{"formula": "m-HfO2(-111) with surface hydroxyls present as bridging OH (2.3 nm⁻²) and terminal OH (2.3 nm⁻²)", "case": "reaction [C6H6N]* + HfCl4 → Cl* + [C6H6N]HfCl3 at a full inhibitor layer of aniline (bound by aniline + OH* → C6H6N* + H2O; 4.6 per nm²), in-plane cell area 1.31 nm², pressure of the gas 10 Pa", "xc": "transition-state theory on rev-vdW-DF2//r2SCAN+rVV10", "remark": "not checked against measurements; a higher saddle may lie on the way; an unconfirmed saddle; with estimated vibrations", "log10 of the net rate per site in s⁻¹, ignoring competing reactions (150 °C)": -34.5, "log10 of the net rate per site in s⁻¹, ignoring competing reactions (250 °C)": -28.2, "log10 of the net rate per site in s⁻¹, ignoring competing reactions (350 °C)": -23.9}